DFT results

compound & case & functional & remark & result \\
\hline
ZrO2:Ca (Pca2₁, 9.38% cation-site substitution, 4.69% of O sites vacant for charge balance) & fully relaxed, single Zr29Ca3O61 SQS & LDA & not checked against measurements; the polar phase is strongly distorted & lattice parameter a 5.164 Å; b 5.061 Å; lattice parameter c 5.078 Å \\
gaseous tris(acetylacetonato)cobalt (Co(acac)3) & Co atom (bonded to 6 O), isolated molecule & r²SCAN on r²SCAN+rVV10 geometries & - & net Bader charge of the cobalt atom in the ground state 1.45 e; Bader charge on core-ionised Co, counting the hole's positive charge 1.23 e \\
coherent epitaxial Ru layer on clean TiN(100) & 2 ML thick & r²SCAN+rVV10 & - & WF 4.83 eV; shortest interfacial bond length to substrate N 2.02 Å; Bader charge per atom in the first layer -0.08 e; absolute Hirshfeld spin moment per atom of the top layer 1.05 μ_B; ε_d − E_F (top layer) -1.38 eV \\
MoF6 adsorbed on bare NiAl(110) & coverage 1.08 per nm², intact & r²SCAN+rVV10 & this method missed its lab check; partly dissociated, with a bond stretched by over 18% & adsorbate binding energy E_b (more negative = stronger binding) -3.23 eV \\
3-layer stack of H-MoTe2 in AbA BcB CbC stacking & stacking sequence read from the bottom up, capital letters denote anions & HSE06 on r²SCAN+rVV10 geometries & not checked against measurements & layer-resolved CBM weight (layer 2, numbered bottom to top) 46 %; layer-resolved CBM weight (layer 3, numbered bottom to top) 26 % \\
an extra Ni atom in amorphous Al2O3 & mean over cells' lowest sites & PBEsol on r²SCAN geometries & not checked against measurements; a learned potential made the glass; this method may prefer other sites & (2+/+) charge transition level above the VBM 1.37 eV \\
CH3C(O)CHCCHC(ads) → CH2C(O)CHCCHC(ads) + H(ads) on the Ru(0001) surface & - & rev-vdW-DF2 & not checked against measurements & Δ_rE for separately adsorbed species -0.35 eV \\
In-Ga-O in the amorphous phase (In:Ga at. ratio 1:1) & O atom (bonded to 3 In; 2.71 Å from the defect) at an O vacancy holding one H (charge -1; as H on metal; the missing O was bonded to 4 In; nearest metals In at 2.1 Å, In at 2.3 Å, In at 2.3 Å, In at 2.6 Å and Ga at 3.1 Å) & r²SCAN & such values missed their lab check; a learned potential made the glass; it may ionize in a larger cell; metals trap two of the electrons, and in HSE06 such forms are almost never as stable as charge +1 & ¹⁷O quadrupole coupling constant (C_Q) 4.96 MHz; asymmetry η_Q of the quadrupole coupling tensor 0.47 \\